Computed values

Task: estimate the PBEsol + Boltzmann transport with a constant relaxation time result for IrTe2 (C2/m) (r2SCAN-relaxed structure, b < c < a) (remark: the same calculation in r2SCAN missed its lab check on Hall coefficients for a constant mean free path; so anisotropic that a polycrystal's value can lie far from the mean).
Answer: directional mean of the ordinary Hall coefficient for ωcτ ≪ 1 at 295 K (RH < 0 for electrons) -3.05 ×10⁻¹⁰ m³/C

Task: estimate the r²SCAN + SOC result for PdTeI (P42/mmc) (r2SCAN structure) (remark: without dispersion, so weakly bound layers or chains may lie too far apart).
Answer: Sharvin conductance per unit area through the (001) plane 0.502 ×10¹⁵ S/m², Sharvin conductance per unit area through the (100) plane 0.0571 ×10¹⁵ S/m², Sharvin conductance per unit area through the (110) plane 0.0589 ×10¹⁵ S/m², Sharvin conductance per unit area through the (101) plane 0.415 ×10¹⁵ S/m² and Sharvin conductance per unit area through the (111) plane 0.362 ×10¹⁵ S/m²

Q: What does r²SCAN+rVV10 give for a C atom (bonded to H and 2 C, and to 2 Ru of the surface) of intact adsorbed Ru(EtCp)2 on bare RuAl(110) (coverage 1.00 per nm²) (remark: partly dissociated, with a bond stretched by over 18%; at best metastable, as a reacted form is lower)?
A: The C–H bond length is 1.18 Å, the min. C-C bond distance is 1.46 Å, the longest C–C bond length is 1.49 Å, the closest C–Ru contact distance to the surface is 2.14 Å, the longest C–Ru bond length to the surface is 2.34 Å and the z coordinate relative to the highest non-hydrogen atom of the slab without adsorbate is 1.9 Å.

Task: estimate the HSE result for F on O's site in amorphous Ga-Zn oxide (Ga:Zn = 1:1) (at an O site originally bonded to Ga at 1.88 Å, Ga at 1.88 Å, Ga at 1.97 Å) (remark: a learned potential made the glass; not checked against measurements; one site in one model).
Answer: reaction energy ΔE for V_O (charge 0) + ½F2 → filled site (charge +1) with EF at the conduction band minimum (negative if favourable) -3.74 eV and reaction energy ΔE for V_O (charge +2) + ½F2 → filled site (charge +1) with EF at the conduction band minimum (negative if favourable) -4.75 eV

Task: estimate the r²SCAN ΔSCF on r²SCAN+rVV10 geometries result for an N atom (bonded to 2 C and Zr, and to Al of the surface; one of 2 alike) of intact adsorbed ZrCp(NMe2)3 on bare, unpassivated (0001) surface of the α polymorph of Al2O3 (adsorbate coverage of 0.73 per nm²) (remark: its lab check passed, but had no case like this; partly dissociated, with a bond stretched by over 18%; at best metastable, as a reacted form is lower).
Answer: nitrogen 1s ionisation energy referred to the adsorbate-free surface's vacuum level after calibration against a single measured line 403.27 eV

Q: What does rev-vdW-DF2 give for the surface reaction AlF(ads) + H(ads) → Al(ads) + HF(ads) on Al-terminated Al3Ta(110) (remark: this method missed its lab check; a lower path, on which other bonds change too, may exist)?
A: The energy barrier measured from the isolated adsorbed reactants is 1.47 eV.

Q: What does optB88-vdW//rev-vdW-DF2 give for the elementary step CHCHCHC* + O* → CCHCHC* + OH* on Ir(111) (remark: not checked against measurements)?
A: The ΔE of reaction with adsorbates at infinite separation is 0.04 eV.

Q: What does r²SCAN give for the N-O interstitial pair in Cu (Fm-3m) (supercell, N_sites = 108) (remark: not checked against measurements)?
A: The Eb of the most stable configuration found (Eb > 0 for attraction) is 0.079 eV.

Q: What does HSE06 + transition-state theory with a kT/h prefactor give for a Si dangling bond (backed by two Si and one O) near the interface of HfO2/SiO2 on Si(001) (0.5 Å into the Si from interface 4, the lower (001) face of Si against SiO2, total charge +1, reaction: Si-F → bare Si + F in a nearby bond) (remark: one path at one site in one model; not checked against measurements)?
A: The log10 of the reverse rate per second (at 125 °C) is -1.8 and the log10 of the reverse rate per second (at 400 °C) is 4.5.

Q: What does ωB97M-V/SMD//B3LYP-D4 give for the intermediate in the aqueous oxidation of the Si-Si bond of Si(SiH3)2(OH)-SiH3 (a cluster model of silicon) by H2O2 (1 further explicit water, etchant at 1 mol/L, multistep oxidation; at this point: adduct)?
A: The Si-Si Wiberg bond order (bond to the leaving group) is 0.89, the partial charge on the central Si from IAO population analysis is 0.67 e and the net atomic charge of the leaving Si from IAO population analysis is 0.33 e.

Task: estimate the LDA result for Gd,F-codoped polar orthorhombic Hf0.5Zr0.5O2 (Pca2₁) with Gd on 3.12% of cation sites and F on 1.56% of anion sites (fully relaxed, one Zr16Hf15GdO63F SQS, uniform switching through the tetragonal P4_2/nmc structure) (remark: not checked against measurements).
Answer: polarization switching barrier 54.0 meV per formula unit, energy difference between the reversed and initial states at fixed dopant positions 3.9 meV per formula unit and c-axis spontaneous polarization, half the polarization change on switching 54.6 μC cm⁻²

Task: estimate the rev-vdW-DF2//r²SCAN+rVV10 result for the reaction O-H* + Ru(EtCp)2 → O-Ru(EtCp)* + EtCpH (Ru(EtCp)2 = bis(ethylcyclopentadienyl)ruthenium) at a full inhibitor layer of butylphosphonic acid (bound by BuPO3H2 + OH* → PC4H10O3* + H2O; 3.3 per nm²), less one molecule per cell, on amorphous HfO2 surface bearing 6.7 OH groups per nm² (1.19 nm² of surface per supercell) (remark: not checked against measurements; one patch of a glass that a learned potential made).
Answer: reaction energy with the products still adsorbed, referenced to the separated reactants 0.72 eV and reaction energy including product desorption, relative to the separated reactants 1.30 eV